First-principles data

HSE predicts that SrTa4O11 [P6322, hexagonal] has a theoretical largest eigenvalue gap in the neighborhood of the Fermi level of 5.067 eV and a theoretical energy gap between occupied and unoccupied states of 5.067 eV. LAK gives Au_Mg in MgC2 [P42/mnm, tetragonal] (doped with 6.25% gold) a theoretical largest eigenvalue gap in the neighborhood of the Fermi level of 1.153 eV and a theoretical energy gap between occupied and unoccupied states of 0.793 eV.